Simulation summary

When the etch step (*Si)3SiI + I2(g) → (*Si)2SiI2 + *SiI (I2 breaking the Si-Si back bond) on H-covered Si(111) with one adatom bound to each topmost Si (A_cell = 1.15 nm²) is calculated with r²SCAN+rVV10, the ΔZPE for reactant adsorption is 0.01 eV.

When the reaction BH3(g) + H* → BH2* + H2(g) (exchange with a surface group; the two bonds swap partners) at a surface Sn atom next to Ge on H-terminated Ge(001)-(2×1) (in-plane supercell area 2.56 nm²) is calculated with r²SCAN+rVV10, the zero-point correction to E_ads before reaction is 0.13 eV and the change in the reaction energy on including ZPE, for separated reactants going to separated products is -0.07 eV.

When the etch step (*O)SiF3 + CH3F(g) → *OCH3 + SiF4(g) (CH3F breaking the last Si-O back bond; once the site has reacted with 1 HF) on α-quartz SiO2(0001) with a surface F density of 9.7 nm⁻² (A_cell = 1.44 nm²) is calculated with r²SCAN+rVV10, the ΔZPE for reactant adsorption is 0.03 eV.

When the ligand transfer F* + AlCl(CH3)2 → Cl* + AlF(CH3)2, which hands Cl to a top La atom (originally bonded to 9 F; already with 1 Cl in place of as many F) on LaF3(0001) slab (1.33 nm² slab cell) is calculated with r²SCAN+rVV10, the ΔZPE of adsorption before reaction is 0.05 eV.